When MoNbSe4 (space group P-6m2) (at 2 GPa) is calculated with LAK, the density of electronic states g(E) within roughly 0.2 eV on either side of the Fermi level is 0.436 states/eV per atom. When Sn3S4Se2 (space group P3m1, no. 156) (+3.6% biaxial strain in (0001), no Poisson relaxation) is calculated with LDA (remark: doubtful: it includes the strain energy of another functional's geometry), the total energy per atom referenced to zero strain is 40.22 meV/atom. When HfGeSi2O8 (space group Pmmm, no. 47) is calculated with revTPSS, the electron effective mass m* is 0.44 m₀. We ran PET-OMAD-S+D3(BJ) (machine-learned potential) on Sb2Te3 (space group R-3m) (-1.5% uniaxial strain along [11-20]) and found that its lowest Γ-point phonon frequency excluding acoustic modes (imaginary reported as negative) is 56.92 cm⁻¹.